At the rev-vdW-DF2 level, Mo(NH3)(CO) on β-Mo2N(001) with both Mo and N atoms in the terminating layer shows a d_Mo–N of the adsorbed species of 2.25 Å and a d_max(N-H) within the adsorbate of 1.03 Å. At the rev-vdW-DF2 level, MoCpN adsorbed on Mo(110) shows a d_Mo–N of the adsorbed species of 2.06 Å.